Computed values

With the free ion's multiplets, we obtain for Sm₃GaO₆ (Cmc2₁, no. 36) an effective paramagnetic moment μ_eff of the isolated f-electron ion at 300 K of 1.6 μ_B.